[DD-PBE0 on HSE06 geometries] monoclinic HfO2, Sr_Hf-Sn_Hf associate, charge -1, spin 1/2, about C1 symmetry, nucleus: Hf with 7 O at 1.98 to 2.33 Å, 2.19 Å from the atom with the most spin (remark: this charge is never the stable one): Voronoi atomic spin population ρ = -0.014 electrons
[DD-PBE0 on HSE06 geometries] 4H-SiC [P63mc], Ga on Si's site next to Ga on Si's site, 4H polytype, charge -1, spin 1/2, on the hexagonal site of Si and the hexagonal site of Si, about Cs symmetry, nucleus: Si with 4 C at 1.85 to 1.90 Å, 3.56 Å from the atom with the most spin, mean of 2 alike (remark: the isotropic part lacks core polarization): isotropic HFCC of ²⁹Si = 7.82 MHz, axial spin-dipolar term b of the ²⁹Si A-tensor (A∥ = a_iso + 2b) = -0.19 MHz